Rb4CdBr6 [R-3c] by r2SCAN+rVV10 => single-crystal elastic constant C11 27.4 GPa, single-crystal elastic constant C12 11.4 GPa, single-crystal elastic constant C13 10.2 GPa, single-crystal elastic constant C33 34.0 GPa, single-crystal elastic constant C44 10.6 GPa, single-crystal elastic constant C14 -0.4 GPa
Sr2P2S6·10H2O [P-1] by r2SCAN+rVV10 => single-crystal elastic constant C45 0.1 GPa, single-crystal elastic constant C46 -0.5 GPa, single-crystal elastic constant C56 -1.3 GPa
CaCl2·4H2O [P-1] by r2SCAN+rVV10 => single-crystal elastic constant C24 -2.4 GPa, single-crystal elastic constant C25 3.2 GPa, single-crystal elastic constant C26 -1.2 GPa, single-crystal elastic constant C34 -2.1 GPa, single-crystal elastic constant C35 -0.2 GPa, single-crystal elastic constant C36 -1.6 GPa
Hg2Mn2SF6 [Fd-3m] by r2SCAN+U => single-crystal elastic constant C11 124 GPa, single-crystal elastic constant C12 72.1 GPa, single-crystal elastic constant C44 23.2 GPa
Cu3GeO4 [Cm] by r²SCAN => single-crystal elastic constant C11 98.4 GPa, single-crystal elastic constant C12 67.7 GPa, single-crystal elastic constant C13 82.6 GPa, single-crystal elastic constant C22 275 GPa, single-crystal elastic constant C23 112 GPa, single-crystal elastic constant C33 150 GPa
Ti5Bi2 [C2/m] by r²SCAN => single-crystal elastic constant C44 73.3 GPa, single-crystal elastic constant C55 52.3 GPa, single-crystal elastic constant C66 82.3 GPa, single-crystal elastic constant C15 -1.8 GPa, single-crystal elastic constant C25 0.3 GPa, single-crystal elastic constant C35 -3.3 GPa
SrCaF4 [P4/mmm] by r²SCAN => single-crystal elastic constant C11 130 GPa, single-crystal elastic constant C12 61.6 GPa, single-crystal elastic constant C13 48.9 GPa, single-crystal elastic constant C33 151 GPa, single-crystal elastic constant C44 31.8 GPa, single-crystal elastic constant C66 49.0 GPa
La2Ru2Al [C2/c] by r²SCAN => single-crystal elastic constant C46 6.2 GPa